Calculated properties

Q: What does r2SCAN+D3(BJ)-ATM give for La2AsSb(110) surface (space group P4/mmm, No. 123) (12.6 Å film)?
A: The E_vac − EF is 3.93 eV.

Task: estimate the r2SCAN result for an arsenic-for-tellurium substitution (site 3 of 3) in a sheet of Sb4STe5 (1 in 10).
Answer: E_vac − EF 5.05 eV

Task: estimate the HSE06 result for the (001) surface of hafnium tantalum germanide (Hf2TaGe6) (space group C222, No. 21) (20.7 Å film).
Answer: E_vac − EF 3.86 eV

Q: What does HSE06 give for the (10-10) surface of MgAu4Zn2Al intermetallic (space group R-3m, No. 166) (6.5 Å film)?
A: The E_vac − EF is 4.26 eV.

Task: estimate the PBEsol result for In5Te2Se2S(11-20) surface (space group R3m, No. 160) (8.3 Å film).
Answer: E_vac − EF 4.39 eV

Q: What does N12 give for the (100) surface of SrMgZn (space group P4/nmm) (9.0 Å film)?
A: The E_vac − EF is 2.63 eV.

Task: estimate the LDA result for the (110) surface of Hf3ZrRh2 intermetallic (space group P4/mmm, No. 123) (9.2 Å film).
Answer: E_vac − EF 4.08 eV

Q: What does PBEsol give for the (001) surface of VAu8 (space group I4/mmm) (4.0 Å film) (remark: not the ground state)?
A: The E_vac − EF is 5.26 eV.

Task: estimate the PBEsol result for a slab cut parallel to the (10-10) plane of yttrium nickel germanide (YNi2Ge) (about 10 Å thick (on the ordered crystal's own axes), with Au for the outermost Ni).
Answer: E_vac − EF 3.75 eV

Q: What does r2SCAN give for a nanosheet of manganese tin selenide (MnSnSe4) (space group C2/m, No. 12) (2 layers) (remark: doubtful)?
A: The E_vac − EF is 5.89 eV.

Task: estimate the HSEsol result for Sc4BBrCl4(010) surface (space group C2/m, No. 12) (5.3 Å film).
Answer: E_vac − EF 2.52 eV

Task: estimate the r2SCAN+SOC result for the (110) surface of Mg2Hf2Ti intermetallic (space group I4/mmm, No. 139) (4.2 Å film).
Answer: E_vac − EF 3.59 eV

Task: estimate the PBEsol result for the (110) surface of Fe3CoPtNi intermetallic (space group P4mm, No. 99) (7.5 Å film).
Answer: E_vac − EF 4.90 eV

Q: What does r2SCAN give for the (10-11) surface of La4ZnAl2 intermetallic (space group R-3m, No. 166) (4.5 Å film)?
A: The E_vac − EF is 2.49 eV.

Task: estimate the LDA result for the (100) surface of Mg2InBi intermetallic (space group Pmmn, No. 59) (13.3 Å film) (remark: doubtful: the cells may differ in a second way, such as a distortion that only some of them made, so their differences needn't come from the stated change).
Answer: E_vac − EF 4.17 eV

Task: estimate the PBEsol result for the (11-20) surface of FeCo3Ni4 (space group R3m) (6.1 Å film).
Answer: E_vac − EF 4.52 eV

Q: What does HSE06 give for a slab cut parallel to the (100) plane of tantalum tungsten oxide (TaWO4) (about 8 Å thick ({001} on the underlying tetragonal axes)) (remark: doubtful: this k-mesh is coarse for a metal)?
A: The E_vac − EF is 2.89 eV.

Task: estimate the LDA result for the (110) surface of Sr4ZnIn3 (space group P4/mmm) (8.3 Å film).
Answer: E_vac − EF 2.46 eV

Task: estimate the HSE06 result for a bromine-for-sulfur substitution (site 3 of 3) in a sheet of diindium trisulfide (In2S3) (1 in 12) (remark: doubtful).
Answer: E_vac − EF 4.23 eV

Q: What does HSEsol give for the (110) surface of thorium monoselenide (ThSe) (space group Pm-3m, No. 221) (10.2 Å film)?
A: The E_vac − EF is 2.31 eV.

Task: estimate the rev-vdW-DF2 result for the (110) surface of BaMg intermetallic (space group P4/mmm, No. 123) (12.2 Å film).
Answer: E_vac − EF 2.75 eV

Task: estimate the r2SCAN result for the (10-10) surface of columbium (Nb) (space group P6_3/mmc, No. 194) (9.4 Å film).
Answer: E_vac − EF 4.02 eV
Measurements on Nb (Im-3m) find a work function of 4.02 eV (one particular crystal face).

Q: What does r2SCAN+SOC give for the (10-10) surface of platinum palladium telluride (Pt2PdTe6) (space group P-31m, No. 162) (12.1 Å film)?
A: The E_vac − EF is 4.90 eV.

Task: estimate the PBEsol result for the (100) surface of WRh intermetallic (space group Pmma, No. 51) (11.0 Å film).
Answer: E_vac − EF 4.99 eV

Task: estimate the HSE06 result for the (0001) surface of tricopper silicide (Cu3Si) (space group P6_3/mmc, No. 194) (4.1 Å film).
Answer: E_vac − EF 4.64 eV

Q: What does HSE06 give for the (100) surface of BaCa intermetallic (space group P4/nmm, No. 129) (14.0 Å film)?
A: The E_vac − EF is 2.52 eV.

Task: estimate the r2SCAN result for the (110) surface of LaCu2 intermetallic (space group I4_1/amd, No. 141) (12.7 Å film).
Answer: E_vac − EF 3.10 eV

Task: estimate the PBEsol result for the (11-20) surface of CoCuIn3 intermetallic (space group P3m1, No. 156) (4.4 Å film).
Answer: E_vac − EF 4.24 eV

Task: estimate the r2SCAN result for the (100) surface of CaIrGa3 intermetallic (space group I4mm, No. 107) (8.4 Å film).
Answer: E_vac − EF 3.60 eV

Task: estimate the BLYP result for the (001) surface of Fe3Co2Pt4 (space group C2/m) (15.0 Å film).
Answer: E_vac − EF 3.72 eV

Q: What does WC give for the (10-10) surface of calcium palladium gallium germanide (Ca3PdGa3Ge2) (space group P-62m, No. 189) (17.9 Å film)?
A: The E_vac − EF is 3.05 eV.

Task: estimate the HSE06 result for the (100) surface of Hf4RhPd intermetallic (space group Cmmm, No. 65) (9.2 Å film).
Answer: E_vac − EF 3.93 eV